DFT results

Crystal	Space group	Functional	Remark	Energy of mixing from Na3AsS4 and Na3PS4 in the Pmn21 structure [meV/atom]
Na₆AsPS₈	Pm	r2SCANh	doubtful: it includes the strain energy of another functional's geometry	0.107